Compound & System & Theory & Remark & Result \\
\hline
the reaction Ti(CH3CH(CH3)O)4* → Ti(CH3CH(CH3)O)3* + CH3CH(CH3)O* on Si-terminated C54-TiSi2(111) precovered with 13.2 H per nm² & 1.82 nm² cell & rev-vdW-DF2 & the layer has a lower arrangement that the search missed; the saddle has no imaginary mode on a rigid slab; the surface itself rearranges; the search may have missed a lower arrangement of the layer; may include a further rebuilding of the surface & stretched Ti-O bond length in the TS geometry (bond breaking) 3.87 angstrom; q_Bader(ads) at the TS -0.35 e; ZPE(TS) − ZPE(reactant state) -0.02 eV \\
reaction TiO(CH3CH(CH3)O)3* → TiO(CH3CH(CH3)O)2* + CH3CH(CH3)O* on N/Ti-terminated TiN(100) & - & rev-vdW-DF2 & - & stretched Ti-O bond length in the TS geometry (bond breaking) 3.60 angstrom; ν_imag of the transition state (magnitude, slab frozen) 20 cm^-1; q_Bader(ads) at the TS -1.25 e; ZPE(TS) − ZPE(reactant state) -0.03 eV \\